* trigonal ordered SnS0.5Se1.5 (#156), +1% biaxial strain in the (0001) plane: LDA strain energy E_s 1.536 meV atom⁻¹, half-trace of the in-plane stress tensor (compression negative) 0.993 GPa